Computed values

[r²SCAN] amorphous In2O3 (a-In2O3), In atom (with a share of the trapped electrons; neighbours O at 2.13, 2.13, 2.21 and 2.27 Å; nearest metal In at 2.92 Å; 5.44 Å from the defect) at interstitial H (charge -1; as a hydroxyl; nearest metals In at 2.6 Å, In at 2.7 Å, In at 2.7 Å, In at 2.7 Å and In at 2.9 Å) (remark: such values missed their lab check, which had only other elements; a learned potential made the glass; it may ionize in a larger cell; metals trap two of the electrons, and in HSE06 such forms are almost never as stable as charge +1): ¹¹⁵In NQCC (C_Q) = -154 MHz, quadrupolar asymmetry parameter η_Q = 0.57
[r²SCAN] copper in Fm-3m, #225, decohesion at a (100) layer of interstitial helium atoms, He areal density 3.92 nm⁻², i.e. 1 per 4 in-plane primitive cells, uncharged cell, interlayer spacing 1.79 Å at the cut: unrelaxed E_sep (opening δ = 0.25 Å) = 0.147 J/m², unrelaxed E_sep (opening δ = 0.45 Å) = 0.377 J/m², unrelaxed E_sep (opening δ = 0.56 Å) = 0.517 J/m², unrelaxed E_sep (opening δ = 0.65 Å) = 0.633 J/m², unrelaxed E_sep (opening δ = 0.9 Å) = 0.935 J/m², unrelaxed E_sep (opening δ = 1.4 Å) = 1.401 J/m²
[HSE] aluminum nitride, pair made of a B dopant on an Al site and a Mg dopant on an Al site (B_Al–Mg_Al), charge +1, spin 1, about Cs symmetry, nucleus: Al with 4 N at 1.87 to 1.91 Å, 5.88 Å from the atom with the most spin, mean of 2 alike (remark: the isotropic part lacks core polarization): aluminum-27 A-tensor principal value closest to zero = -11.7 MHz, intermediate-magnitude principal component of A(²⁷Al) = -12.9 MHz, principal ²⁷Al hyperfine coupling of largest magnitude = -13.3 MHz
[r²SCAN+rVV10] OH-terminated α-cristobalite SiO2(101) with 4.9 single Si-OH groups per nm², band of the bend of OH bonded to La and Si (one mode per cell) at the reacting site after the step La-O-H* + Hf(NMe2)4 → La-O-Hf(NMe2)3* + HNMe2 (earlier: LaCp3 binds at O-H and loses Cp as CpH, then H2O replaces the grafted group's Cp with OH, releasing CpH (twice)), cell covering 1.6 square nanometres (remark: such values missed their lab check in r2SCAN+rVV10; other bonds also changed, which the equation doesn't show; the product may have lower forms): harmonic frequency ω = 1011 cm-1
[HSE] monoclinic hafnia in P21/c, #14, pair made of a Ta dopant on a Hf site and the H interstitial (Ta_Hf–H_i), charge -1, spin 1/2, about C1 symmetry, nucleus: Hf with 7 O at 2.01 to 2.28 Å, 3.9 Å from the atom with the most spin: Voronoi atomic spin population ρ = 0.007 electrons, integrated d spin density inside the atomic PAW sphere = 0.007 electrons
[HSE06-D3(BJ)//r²SCAN+rVV10] (111)-oriented germanium in which every top surface atom carries one H atom, etch step (*Ge)SiI3 → *GeI + SiI2(g) (SiI2 leaving), computational cell spanning 1.25 nm² in the surface plane (remark: not checked against measurements): reaction energy to the adsorbed final state, before desorption = 1.12 eV
[HSE06 ΔSCF on r²SCAN geometries] amorphous In-Ga oxide (In:Ga = 2:1), In atom (with a share of the trapped electrons; neighbours O at 2.12, 2.20 and 2.26 Å; nearest metal Ga at 2.88 Å; 1.81 Å from the defect) at an O vacancy (charge 0; the missing O was bonded to 2 In and 2 Ga; nearest metals In at 1.8 Å, Ga at 1.8 Å, In at 2.1 Å, Ga at 2.3 Å and Ga at 3.7 Å) (remark: not checked against measurements; a learned potential made the glass): In 3d core-level shift (CLS) from the mean In binding energy in the pristine film = -0.70 eV
[HSE] monoclinic ZrO2 in P21/c, C on O's site next to Cl on O's site, charge 0, spin 1/2, on the O site with 4 Zr at a mean 2.21 Å and the O site with 3 Zr at a mean 2.09 Å, about C1 symmetry, nucleus: Zr with 6 O at 2.03 to 2.22 Å and 1 Cl at 2.44 Å, 4.71 Å from the atom with the most spin (remark: this charge is never the stable one): Voronoi atomic spin population ρ = 0.012 electrons, s-projected spin magnetization within the atom's PAW sphere = 0.003 electrons, l = 1 component of the spin population in the atom's PAW sphere = 0.001 electrons, integrated d spin density inside the atomic PAW sphere = 0.005 electrons
[HSE06 on r²SCAN geometries] amorphous ternary oxide containing indium and gallium in a mole ratio of 3 to 1, O atom (bonded to 2 In and 1 Ga; 3.86 Å from the defect) at an O vacancy (charge +2; the missing O was bonded to 3 In and 1 Ga; nearest metals In at 2.1 Å, In at 2.2 Å, In at 2.6 Å, Ga at 2.6 Å and In at 3.6 Å) (remark: such values missed their lab check; a learned potential made the glass): ¹⁷O quadrupolar coupling constant C_Q = 5.43 MHz
[r²SCAN+rVV10//rev-vdW-DF2] H on ethylbenzene-precovered Mo(321) (1.2 molecules nm⁻²), 1.67 nm² cell, PhEt: ethylbenzene (remark: the same calculation in rev-vdW-DF2 missed its lab check on clean surfaces; the clean surface's cell may differ in width): change in adsorbate binding energy from the clean surface (positive = weakened, negative = strengthened) = -0.03 eV
[r²SCAN+rVV10] initially bare amorphous InGaZnO4, after replacing 6.0 O per nm² by 2 Cl each, removal of one surface atom as GaCl3(g), 1.16 nm² cell (remark: not checked against measurements; a rebuilt layer, which a real surface needn't reach; an upper bound; one patch of a glass that a learned potential made): energy required for removal at the least strongly held site found, any ligands being taken from the surface = 0.85 eV
[r²SCAN + harmonic transition-state theory] a C dangling bond (backed by three Si) near the interface of SiO2 on the polar faces of 4H-SiC, 0.8 Å into the 4H-SiC from interface 2, the C face, (000-1), of 4H-SiC against SiO2, total charge 0, reaction: C-H + HF → C-F + H2 (remark: one path at one site in one model; an end point may not be fully relaxed; only H's modes are counted; no tunnelling; not checked against measurements): H/D KIE for the forward step at 125 °C = 3.8, H/D KIE for the forward step at 400 °C = 2.1, reverse H/D kinetic isotope effect at 400 °C = 1.3
[HSE06-D3(BJ)//r²SCAN+rVV10] Si(110) with H termination away from the reaction site, reaction Br* + H* → HBr(g) (recombinative desorption) at two top atoms that face each other across a trough (Si-Br and Si-H), cell cross-section 1.25 nm² parallel to the surface (remark: r2SCAN+rVV10 missed its lab check on barriers; no saddle was found): ΔE‡ = 3.24 eV
[DD-PBE0 on HSE06 geometries] zinc-blende Si0.5Ge0.5 in F-43m, #216, pair made of a P dopant on a Ge site and the O interstitial (P_Ge–O_i), an ordered alloy, charge 0, spin 1/2, about Cs symmetry, nucleus: P with 1 O at 1.59 Å and 3 Si at 2.31 to 2.32 Å, part of the defect and with the most spin (remark: this charge is never the stable one; probably depends on the cell's size; sensitive to the k-mesh): Voronoi atomic spin population ρ = 0.103 electrons
[HSE06 on r²SCAN geometries] amorphous Ga2O3 (a-Ga2O3), O atom (bonded to 3 Ga; 2.52 Å from the defect) at an O vacancy with one H 3.0 Å away (charge -1; as H on metal; the missing O was bonded to 3 Ga; the metals nearest to the vacant site are Ga at 1.0 Å, Ga at 1.8 Å, Ga at 2.5 Å, Ga at 3.0 Å and Ga at 3.2 Å) (remark: such values missed their lab check; a learned potential made the glass; metals trap two of the electrons; includes a lasting rearrangement of the glass): ¹⁷O quadrupolar coupling constant C_Q = 3.38 MHz
[rev-vdW-DF2//r²SCAN+rVV10] otherwise clean InN(10-10) surface, reaction C2H5* + H* → C2H6(g) (recombinative desorption) at two bonded surface atoms (In-C2H5 and N-H), cell cross-section 1.61 nm² parallel to the surface (remark: not checked against measurements): reaction energy including product desorption = 1.48 eV, surface reaction energy excluding product desorption = 1.21 eV, energy required to desorb the gaseous product = 0.28 eV